tetragonal Ta2Ru6Al3Zn (space group I4mm) was studied in MACE-MPA-0 (machine-learned potential), where its incompressibility equals 208 GPa.
monoclinic ordered PbS0.5Se0.5 (space group C2/m) was studied in DFT (LDA) (remark: doubtful: the gap is so narrow that the bands may be inverted), where its conduction-band effective mass equals 0.11 mₑ.
Within DFT-PBEsol, Fe2Pd3Ni (space group C2/m) (remark: without LO-TO splitting) is found to have a top zone-centre optical mode of 243 cm-1.
Sc4Se4TeS (space group C2/m) was studied in DFT-PBEsol, where its incompressibility equals 49 GPa.
cubic Rb2LiAlCl6 (space group Fm-3m) was studied in mTASK (remark: doubtful), where its harmonic average of the effective mass of holes over crystal directions equals 1.618 mₑ.
zincblende CaO was studied in DFT (LDA), where its ΔE relative to the B1 phase equals 265.6 meV per atom.
Within HSE06+D3(BJ), AsSeF (space group P21/m) is found to have a conduction-band effective mass of 0.48 mₑ.
In6GaNAs6 (space group R3m) was studied in DFT (LDA) (remark: doubtful: it includes the strain energy of another functional's geometry), where its formation energy per atom equals -0.09 eV atom⁻¹.